Simulation summary

r²SCAN predicts that RuAl6Lu17O36 in P1 has a formation energy of -3.56 eV/atom.
r²SCAN predicts that Cu4TiTe4 in P-43m has a formation energy of -0.34 eV/atom.
HSE06 predicts that KTl7S8O24F8 in Cm has a formation energy of -1.56 eV/atom.
Experiment gives NbN (hexagonal) a formation enthalpy of -55.9 kcal/mol, or -1.21 eV/atom (298 K). r²SCAN predicts that NbN in Fm-3m has a formation energy of -1.11 eV/atom.
r2SCAN+rVV10 gives LiRhGe4 in I4/mcm a formation energy of -0.26 eV/atom.
r²SCAN predicts that Ir2PmP2 in P4/nmm has a formation energy of -1.12 eV/atom.
r²SCAN gives W4Nb in C2/m a formation energy of -0.05 eV/atom.
r2SCAN+rVV10 predicts that Ni12Y2As7 in P-6 has a formation energy of -0.57 eV/atom.
HSEsol gives Cd2HgS3 in Cc a formation energy of -0.59 eV/atom.
r²SCAN gives NiGeF6 in R-3 a formation energy of -2.52 eV/atom.
Experiment gives ZrO2 (baddeleyite, P21/c) a formation enthalpy of -3.8023 eV/atom. r²SCAN predicts that t-ZrO2 has a formation energy of -3.73 eV/atom.
r2SCAN0 predicts that Sr8RhZr7O24 in P-1 has a formation energy of -3.42 eV/atom.
Measurements on Co9S8 (Fm-3m) find a formation enthalpy of -192 kcal/mol (298 K). r²SCAN gives pentlandite Co9S8 a formation energy of -0.43 eV/atom.
r²SCAN predicts that BiRhDy in P-62m has a formation energy of -0.84 eV/atom.
r²SCAN gives Th2HoSi2 in P4/mbm a formation energy of -0.72 eV/atom.
r2SCAN+rVV10 predicts that β-Mo2HfO8 in C2/c has a formation energy of -2.58 eV/atom.
r²SCAN predicts that Bi8Ni3Gd4 in P-42m has a formation energy of -0.55 eV/atom.
r²SCAN gives ZnPt15Si8 in I-4m2 a formation energy of -0.71 eV/atom.
r2SCAN+U predicts that GdMn2O5 in Pbam has a formation energy of -2.64 eV/atom.
r2SCAN+rVV10 predicts that K3TeF7 in P4/mbm has a formation energy of -2.65 eV/atom.
r²SCAN predicts that CuNaTe in P4/nmm has a formation energy of -0.58 eV/atom.
r²SCAN predicts that HgCuAgGeS4 in I-4 has a formation energy of -0.34 eV/atom.
r²SCAN gives PbZr7O16 in P1 a formation energy of -3.37 eV/atom.
r²SCAN predicts that TiBi2O5 in Cmc2_1 has a formation energy of -2.08 eV/atom.